formula, space group, method, remark, Co₅Al₃–Co₅In₃ mixing energy (Im3̄m endmembers as reference) [meV/atom]
intermetallic Co₅Al₂In, I4/mmm, WC, doubtful: it includes the strain energy of another functional's geometry, 54.07